TlTaO3 [Fd-3m, #227] | r2SCAN meta-GGA | share of Tl s in the valence edge 33 %